First-principles data

NiY2F8(110) slab (C2/m, no. 12), t_film = 11.0 Å | r2SCAN+rVV10 | electron affinity 2.15 eV
Ag2SiSe3 (Cmc21), (100) surface, 18.0 Å film | HSE06 | electron affinity 3.98 eV
PdYAs(11-20) slab (P63mc, no. 186), t_film = 8.6 Å | HSE06 (remark: doubtful: this k-mesh is coarse for a metal) | electron affinity 3.42 eV
PtY2Si(010) slab (Amm2, no. 38), t_film = 4.0 Å | TASK | electron affinity 0.91 eV
SiSn (P4322), (001) surface, 4.5 Å film, hydrogen-capped | vdW-DF-cx | electron affinity 3.06 eV
AlSiP3 (Pnma), (001) surface, 12.1 Å film | SOGGA | electron affinity 4.64 eV
Ta2W2O11 (R-3m), sheet, 1 layer | PBEsol | electron affinity 5.92 eV
RbIO2F2(100) slab (Pca21, no. 29), t_film = 4.2 Å | HSE06 | electron affinity 1.91 eV
HfPbO3(110) slab (C2/m, no. 12), t_film = 11.2 Å | HSE06 | electron affinity 1.99 eV
MgLaCuP2 (P3m1), (11-20) surface, 6.2 Å film | r2SCAN | electron affinity 3.20 eV
AlCuSe2(11-20) slab (R3m, no. 160), t_film = 11.9 Å | HSE06 | electron affinity 4.06 eV
Al2PSb (R3m), (11-20) surface, 4.1 Å film | BEEF-vdW | electron affinity 3.84 eV